DFT results

Task: estimate the DFT-r2SCAN result for Ru37Ta37N26, amorphous phase (spin-degenerate calculation) (remark: a learned potential made the glass).
Answer: mean Bader charge q(N) -1.59 e, mean Bader charge q(Ru) -0.57 e and mean Bader charge q(Ta) 1.68 e

Q: What does DFT-r2SCAN give for Ta50N32O18, amorphous phase (spin-degenerate calculation) (remark: a learned potential made the glass)?
A: The mean Bader charge q(N) is -1.71 e, the mean Bader charge q(O) is -1.29 e and the mean Bader charge q(Ta) is 1.56 e.